Simulation summary

PBEsol run on gold gallium tin sulfide (AuGaSnS4) (I-4) (remark: doubtful) finished: static k value = 13.9